When intermetallic Pt₇Ni (Fm-3m) (spins alternating (111) planes) is calculated with PBEsol, the density is 20.32 g/cm³ and the mean distance to the nearest neighbour is 2.738 Å. We ran HSE12s on the zinc iridium germanide ZnIr₂Ge (Fm-3m) and found that its theoretical band gap is 0.00 eV.